In the lab, GaP (F-43m) shows a band gap of 2.27 eV (zincblende, 300 K).
Task: estimate the GW (G0W0@PBEsol) result for zinc-blende gallium phosphide.
Answer: calculated band gap 2.06 eV

Q: What does DFT (r2SCAN) give for Nb_Ta (4-fold site) in tetragonal pentatantalum trisilicide (doped with 10% niobium)?
A: The density of states within about 0.4 eV of the Fermi level is 0.339 states/eV per atom.

Task: estimate the DFT (LDA) result for P_i× in ZrCuSiP (space group No. 129) (32-atom supercell).
Answer: density of states within about 0.4 eV of the Fermi level 0.310 states/eV per atom

Q: What does DFT (r2SCAN) give for H_i× in ordered Ge0.75Si0.25 (space group No. 187) (silicon-rich, 32 atoms/cell)?
A: The formation energy is 1.67 eV.